[Ga(C<sub>6</sub>H<sub>4</sub>O<sub>2</sub>)<sub>2</sub>(H<sub>2</sub>O)]⁻ dissolved in water (trigonal bipyramidal, singlet, ligand bound by 4 phenolic O; ligand, in any protonation state: catecholate) was studied in ωB97M-V/SMD//B3LYP-D4 with no outer waters, where its lowest Wiberg bond order from Ga to the ligand's phenolic O equals 0.51, its highest Wiberg bond order from Ga to the ligand's phenolic O equals 0.55 and its Wiberg bond order from Ga to water equals 0.34.